{"formula": "Na2ZnSn3", "sg": "Cm", "case": "temperature: 300, bands: hse06, doping: 20", "xc": "Boltzmann transport with scattering in proportion to the density of states (r2SCAN's bands fitted to HSE06's, with spin-orbit coupling)", "n-type Seebeck coefficient S (n = 10²⁰ cm⁻³, T = 300 K, scattering rate ∝ DOS) [μV K⁻¹]": 2, "thermopower at p = 10²⁰ cm⁻³ and T = 300 K with a scattering rate proportional to the density of states [μV K⁻¹]": 0.0}